Simulation summary

LAK ΔSCF on r2SCAN geometries run on a-InGaZnO4 (low density, 4.75 g/cc), In atom (neighbours O at 2.14, 2.17, 2.17, 2.22 and 2.52 Å; H at 1.83 Å; nearest metal Zn at 2.99 Å; 1.83 Å from the defect) at an O vacancy holding one H (charge -1; as H on metal; the missing O was bonded to 3 In; nearest metals In at 2.0 Å, In at 2.2 Å, In at 2.3 Å, Ga at 3.2 Å and Zn at 3.6 Å) (remark: not checked against measurements; a learned potential made the glass; it may ionize in a larger cell; metals trap two of the electrons, and in HSE06 such forms are almost never as stable as charge +1; without the cell's charged background, about 0.2 eV higher per unit of positive charge) finished: In 3d core-level shift (CLS) from the mean In binding energy in the pristine film = 0.12 eV